Computed values

## H-Ge(100) surface (2×1, 1 H on each dimer atom), etch step (*Ge)2(*GeH)Ge• + CHF3(g) → (*Ge)2(*GeH)GeF + CHF2(g) (the dangling bond taking F from CHF3), in-plane cell area of 1.28 nm²
r²SCAN+rVV10 results
out-of-plane dipole change per cell at the transition state (relative to the surface before reaction, positive outwards): 0.17 e Å
net charge on the reacting Ge atom at the transition state from Hirshfeld population analysis: 0.11 e
net charge on the reacting C atom at the transition state from Hirshfeld population analysis: 0.22 e
net charge on the reacting F atom at the transition state from Hirshfeld population analysis: -0.20 e
outward surface dipole change per cell from before to after the step, with any gas-phase product removed: -0.20 e Å

## A-lanthana, nickel substitutional on lanthanum (Ni_{La}), charge 0, spin 3/2, about C3v symmetry, nucleus: O with 1 Ni at 1.86 Å and 3 La at 2.53 to 2.59 Å, 1.86 Å from the atom with the most spin, mean of 3 alike
r²SCAN on HSE06 geometries results
remark: in a test radical the isotropic part was over 25% off the all-electron value
¹⁷O isotropic hyperfine coupling constant: -19.4 MHz
A_dip(¹⁷O) (A∥ = A_iso + 2A_dip): 6.27 MHz

## am-Ga2O3, O atom (bonded to 3 Ga at 1.78 to 1.96 Å), defect-free, melt-quenched sample 5
r²SCAN results
remark: such values missed their lab check; a learned potential made the glass
¹⁷O quadrupole coupling constant (C_Q): 4.83 MHz
quadrupolar asymmetry: 0.40

## diamond cubic Si in Fd-3m, Al on Si's site next to Ga on Si's site, net spin 0 μB at charge 0 and 1 μB at charge -1
HSE06 results
remark: such values missed their lab check
ΔE_rel at q = 0, initial geometry q = -1: 0.21 eV
Huang–Rhys factor S for relaxation in charge state 0 from the geometry of charge state -1: 11
energy of the effective phonon mode at charge 0, 1D configuration coordinate for the 0/-1 transition: 19 meV
ΔE_rel at q = -1, initial geometry q = 0: 0.32 eV
Huang–Rhys factor S for relaxation in charge state -1 from the geometry of charge state 0: 11
energy of the effective phonon mode at charge -1, 1D configuration coordinate for the 0/-1 transition: 29 meV

## interstitial H near the interface of GeO2 on Ge(111), 5.8 Å into the amorphous GeO2 from interface 1, bonded to 1 O at charge +1, bonded to 1 O at charge -1
HSE06 results
remark: one site in one model; a metastable level; includes a wider rearrangement of the stack; the H stays a proton, with its electrons on the stack's own atoms; this method missed its lab check
ε(0/-1) − E_VBM, Ge: 0.38 eV
E_C − E_t (0/-1, Ge): 0.29 eV
E(0/-1) − E_V, with E_V of amorphous GeO2: 3.84 eV
energy from the 0/-1 transition level up to the amorphous GeO2 CBM: 1.34 eV

## EtOH adsorbed on β-Si3N4(0001) with 6.0 Cl and 6.0 NH per nm², non-dissociative adsorption, θ = 0.67 nm⁻²
r²SCAN+rVV10 results
remark: at best metastable, as a reacted form is lower in r2SCAN+rVV10
adsorbate net charge from Bader analysis: 0.00 e
vacuum level shift upon adsorption: -0.26 eV

## cubic diamond (carbon), hydrogen–sulfur defect pair (H_{i}–S_{C}), M_tot = 1 μ_B at q = 0, M_tot = 0 μ_B at q = -1
r²SCAN results
remark: one charge would lose its carrier to a band; such energies were too low in their lab check
photon energy of vertical emission on hole capture at charge -1, if radiative: 4.34 eV

## initially bare TiN(100), then modified (N replaced by O: 5.6 per nm²), recoil ejection of TiO2 from the surface, kick along the outward normal to the group TiO2 as a whole with ligands that it shared with its neighbours, which has 3 Ti-N and 8 O-Ti bonds to the surface and whose Ti lies 0.27 Å below the highest atom, 0.71 nm² cell at 0 K, one trajectory after a recoil of 17.42 eV
r²SCAN molecular dynamics results
change in potential energy ΔU at t = 79.86 fs: 12.86 eV
change in potential energy ΔU at t = 99.89 fs: 12.52 eV
change in potential energy ΔU at t = 122.47 fs: 13.47 eV

## amorphous HfO2 with 6.7 F per nm², surface Hf atom (bonded to 5 O and F, and to C of the adsorbate; 3.3 Å below the adsorbate-free surface's top heavy atom) beside intact adsorbed GaMe3, coverage 0.84 per nm²
r²SCAN ΔSCF on r²SCAN+rVV10 geometries results
remark: its lab check passed, but had no case like this; one small patch, and a learned potential made the glass; the surface is metastable, as it has a lower form; its calibration, in a metal, may not carry over; less sure for a transition metal in a compound
E_B(Hf 4f7/2) (adsorbate-free surface E_vac = 0, calibrated to one experimental line): 22.66 eV

## interstitial O near the a-HfO2/a-SiO2 interface, 4.0 Å inside a-SiO2 from interface 1, coordinated by 2 O (q = +2) or 3 Hf (q = -2)
HSE06 results
remark: one site in one model; the defect moves or rebonds away from this site
integrated spin density in charge state 0: 0.00 μB
O–Si bond length, the shortest bond of the O atom, in charge state 0: 1.603 Å
net atomic charge on the O atom from IAO population analysis, charge state 0: -0.91 e

## amorphous In-Ga-Zn-O (In:Ga:Zn = 1:3:2), O atom (bonded to 2 In, 1 Ga and 1 Zn at 1.98 to 2.24 Å), defect-free, melt-quenched sample 6
r²SCAN results
remark: such values missed their lab check; a learned potential made the glass
¹⁷O quadrupole coupling constant (C_Q): 3.17 MHz
quadrupolar asymmetry: 0.58

## Al2O3/4H-SiC(0001), O atom (bonded to 3 Al at 1.77 to 1.81 Å; 4.1 Å from the defect's centre; 4.4 Å into the amorphous Al2O3 from the interface at the C face (000-1) of 4H-SiC) at an O vacancy (charge +2; 2.1 Å into the amorphous Al2O3 from the interface at the C face (000-1) of 4H-SiC) in a stack
HSE06 results
remark: one small model of the interface; includes a wider rearrangement of the stack
O IAO charge (ground state): -0.89 e